Computed values

* cadmium zinc oxide (Cd3Zn5O8) (P3m1), Al-for-Zn substitution (site 5 of 5), 1-in-15 replacement: vdW-DF-cx calculated energy gap between occupied and unoccupied states 0.000 eV
* Rb2SrZn2Se2S2 (Cm): MACE-MPA-0 (machine-learned potential) bulk elastic modulus 24 GPa
* Cu3GeO4 (Pmn21), (110) surface, 8.3 Å film: r²SCAN spin polarization near the Fermi level -99.83 %, largest atomic spin magnetic moment 0.456 μ_B
* InBr3 (C2/m), sheet, 3 layers: BEEF-vdW cleaving energy 0.15 J m⁻²
* Fr2TaOCl5 (I4mm): PBEsol calculated largest energy gap near the Fermi level 2.729 eV, calculated energy gap between occupied and unoccupied states 2.729 eV
* SrMg4Ag2 (P42/mnm), (001) surface, 6.8 Å film: HSE06 (remark: doubtful) N(E) within ~0.2 eV of EF 0.371 states/eV per atom
* Sc3Ru2IrAl3 (P-62m), neutral Sc vacancy, 27-atom cell, from the pure elements: rSCAN (remark: doubtful: it includes the strain energy of another functional's geometry) defect formation energy 3.61 eV
* LiNbO3-type MgTiO3, (11-20) slab, t_film = 5.1 Å: HSE06 calculated minimum direct band gap 5.054 eV [experiment: bulk MgTiO3 (geikielite, R-3): band gap 3.7 eV]
* V5RhPt4 intermetallic (P4/mmm): PBEsol (remark: without LO-TO splitting) highest phonon wavenumber at q = 0 (without LO–TO splitting) 312 cm^-1
* Ca2PtAu intermetallic (P4/mmm): r²SCAN N(E) within ~0.4 eV of EF 0.422 states/eV per atom
* Cs2PdS2 (Cmc21), (100) surface, 3.7 Å film: PBEsol CBM depth below vacuum 2.87 eV
* thallium mercury tin telluride (Tl2HgSnTe4) (I-42m), (100) slab, t_film = 16.8 Å: mBEEF (remark: doubtful: it includes the strain energy of another functional's geometry) specific surface energy 0.10 J m⁻²
* Sr2TiO3F2 (P4/nmm), (100) slab, t_film = 3.8 Å: r²SCAN CBM depth below vacuum 2.02 eV
* KRbCdCl2Br2 (Cmcm): r²SCAN mixing energy relative to Rb2CdCl2Br2 and K2CdCl2Br2 in the I4/mmm structure 1.351 meV atom⁻¹
* Bi2Sb2S3Te3 (Pm), 2D slab, number of layers: 2: TASK (remark: doubtful) valence band maximum below the vacuum level 5.27 eV
* Au5Cu3 intermetallic (P4/mmm), (110) slab, t_film = 6.0 Å: r²SCAN mean nearest-neighbour (NN) spacing 2.645 Å, vertical distance between the film's topmost and bottommost nuclei 4.080 Å, minimum nearest-neighbour distance 2.618 Å
* Sr4MoWO8 (Cmmm): r²SCAN average distance between W and its 6 nearest neighbours 1.969 Å
* Ta6Ru7 intermetallic (R-3m), neutral missing Ta atom (16-fold site), Ta-rich case, periodic cell with 52 atoms: r²SCAN defect formation energy 2.60 eV
* Al3B4N6As (R3m), Ge substituting for B (site 1 of 4), 6.25% Ge: r²SCAN N(E) within ~0.4 eV of EF 0.057 states/eV per atom
* lithium titanium nitride (Li2TiN2) (P-3m1), (11-20) slab, t_film = 9.1 Å: GAM specific surface energy 0.96 J m⁻²
* CrRh3 intermetallic, (100)-oriented slab, ca. 8 Å thick: r²SCAN (remark: doubtful) vacuum work function 4.79 eV
* Mg5Y intermetallic (P4/mmm), (101) slab, t_film = 6.7 Å: r²SCAN (remark: doubtful) N(E) within ~0.2 eV of EF 0.863 states/eV per atom
* lithium cerium nitride (Li2CeN2) (P-3m1), (10-11) slab, t_film = 10.7 Å: HSE06 CBM depth below vacuum 1.22 eV
* Cs2PoI6 (Fm-3m), (111) surface, 13.5 Å film: LAK valence band maximum below the vacuum level 6.11 eV
* HfTiMoNi (P4mm), neutral Hf vacancy, 32-atom cell: r²SCAN mean outward displacement of first-shell atoms from the defect site -0.010 Å, maximum host-atom displacement 0.145 Å
* pyrite-type RuO2, Sr-for-Ru substitution, 1-in-8 replacement: PBEsol N(E) within ~0.4 eV of EF 0.618 states/eV per atom
* Hg3STe2 (Imm2), (010) slab, t_film = 20.1 Å: PBEsol specific surface energy 0.17 J m⁻²
* rubidium vanadium chloride (RbVCl6) (C2/m): TM calculated band gap 0.91 eV
* rubidium iridium oxide (Rb4IrO4) (I4/m), (100) slab, t_film = 4.1 Å: PBEsol (remark: not the ground state) largest atomic spin magnetic moment 1.150 μ_B
* Zr4Ti4Cu3Ag intermetallic (Cm): PET-OMat-S (machine-learned potential) vt (polycrystal) 2.594 km s⁻¹, Debye characteristic temperature from elastic data 330.3 K
* IrAsTe (P2_13), (001) slab, t_film = 6.2 Å: HISS calculated band gap 1.19 eV
* Hf3Zr6Ti3Fe2Se4 (P31m): HSE06 N(E) within ~0.4 eV of EF 0.500 states/eV per atom